Calculated properties

* hexagonal boron nitride, complex of Mg incorporated on the B sublattice and H in an interstitial position (Mg_B–Hᵢ), at the measured lattice, charge +1, C1 but nearly Cs symmetry: HSE06 H-N bond distance at the defect site 1.017 Å, H···N distance from the defect H atom to the nearest acceptor it points toward 2.124 Å